Calculated properties

formula  space group  functional  remark  result  observed
tetragonal Sc5PtCu4  P4/mmm  DFT (r2SCAN)  -  shear modulus μ 45.4 GPa; Young modulus 119 GPa; Poisson's ratio 0.31; crystallographic density Dx 6.54 g cm⁻³; hydrostatic bulk modulus 104 GPa; AU 0.17  -
orthorhombic Sc2TiPt3  Immm  DFT (r2SCAN)  -  ΔEf -1.23 eV per atom  -
monoclinic Ba2NdUO6  C2/m  r2SCAN+U  -  electron effective mass along the b axis 2.0 m0; effective electron mass at 12° to the [10−1] direction 2.5 m0; effective electron mass at 23° to the [101] direction 4.1 m0  -
rhombohedral ZnGaF6  R-3  DFT (r2SCAN)  -  EFG tensor eigenvalue Vzz for Zn -9.59 ×10²¹ V/m²; EFG asymmetry parameter η at the Zn site 0.05; unsigned quadrupole coupling constant (QCC) of Zn 28.3 MHz; Zn NQR frequency ν_NQR (highest line) 8.49 MHz; EFG tensor eigenvalue Vzz for Ga -6.12 ×10²¹ V/m²; EFG asymmetry parameter η at the Ga site 0.08  -
rhombohedral SrBi2SnO6  R3  DFT (r2SCAN)  -  me* in the ab plane 1.6 m0; electron mass parallel to the c-axis 0.84 m0  -
monoclinic Sr3Y2UP6  C2/m  r2SCAN+rVV10  -  EFG tensor eigenvalue Vzz for Y 1.43 ×10²¹ V/m²; EFG asymmetry parameter η at the Y site 0.04; EFG tensor eigenvalue Vzz for U 4.19 ×10²¹ V/m²; EFG asymmetry parameter η at the U site 0.30  -
monoclinic Ra2HOAt  C2/m  r2SCAN+rVV10  -  mean Bader charge on radium atoms 1.49 e; mean Bader charge on oxygen atoms -1.49 e; mean Bader charge on hydrogen atoms -0.72 e; mean Bader charge on astatine atoms -0.78 e  -
orthorhombic CaMg2Al  Cmcm  DFT (r2SCAN)  -  closest Mg–Al contact distance 2.89 angstrom; closest Ca–Al contact distance 3.20 angstrom  -
β-mercuric iodate  -  r2SCAN+rVV10  -  elastic stiffness C46 1.1 GPa  -
AlCl5  Cm  hybrid DFT (HSE06)  -  computed band gap 3.28 eV  -
melilite-type Ho2Be2SiO7  -  DFT (r2SCAN)  -  energy offset between the first and second valence bands 0.00 eV  -
tetragonal ThCo2Ge2  I4/mmm  DFT (r2SCAN)  -  mean imaginary part of the interband dielectric function from 800 to 2500 nm 16  -
MoPd2Ag  P4/mmm  DFT (r2SCAN)  metallic, and in good metals electrons carry most of the heat  B/G 2.64; longitudinal wave velocity 4.87 km s⁻¹; transverse wave speed cT 2.44 km s⁻¹; mean sound speed 2.74 km s⁻¹; TD 327 K; κ_min 0.87 W/m·K  -
monoclinic CrSe3  P21/m  r2SCAN+rVV10  -  closest Se–Se contact distance 2.31 angstrom; closest Cr–Se contact distance 2.50 angstrom  -
rhombohedral Y3Rh4In  R-3m  DFT (r2SCAN)  -  In 5p PDOS per atom integrated over occupied states 2.1; occupied In 5p band center relative to the Fermi level -3.29 eV  -
KBa2PaO5  Immm  hybrid DFT (HSE06)  -  computed band gap 4.34 eV  -
ferroelectric KDP  -  DFT (r2SCAN)  -  pressure derivative of the band gap 153 meV/GPa; computed band gap volume deformation potential -4.40 eV; computed aV (lowest direct gap) -4.54 eV; hydrostatic bulk modulus 28.8 GPa  KH2PO4 (tetragonal, I-42d): bulk modulus = 27 GPa (298 K, Reuss value from single-crystal elastic constants)
monoclinic ScHf3Mn8  Cm  DFT (r2SCAN)  -  elastic stiffness C46 -6.8 GPa  -
orthorhombic In5Sb  Amm2  DFT (r2SCAN)  -  width of the hyperbolic frequency range 0.00 eV; mean imaginary part of the interband dielectric function from 800 to 2500 nm 94  -
SmMnB4  Pbam  DFT (r2SCAN)  -  EFG tensor eigenvalue Vzz for Mn 4.80 ×10²¹ V/m²; EFG asymmetry parameter η at the Mn site 0.72; unsigned quadrupole coupling constant (QCC) of Mn 38.3 MHz; Mn NQR frequency ν_NQR (highest line) 10.6 MHz  -
K2NpO4(O2)  C2/m  r2SCAN shifted to the HSE06 gap  -  refractive index (589 nm, 29° from c) 1.66; refractive index for 589 nm light polarised parallel to the b-axis 1.82; n (λ = 589 nm, E at 11° to a) 1.88  -
tetragonal Gd2Sc2Ge2C  I4/mmm  DFT (r2SCAN)  -  maximum ρλ over the transport axes 231 ×10⁻¹⁶ Ω m²  -
tetragonal PtGaO4  I41md  DFT (r2SCAN)  -  ε′(633 nm) 3.4; optical dielectric constant (imaginary part, 633 nm) 1.9  -
Na2Li2IrO4  C2/m  hybrid DFT (HSE06)  -  magnitude of the largest Ir magnetic moment within atomic spheres 0.52 Bohr magnetons  -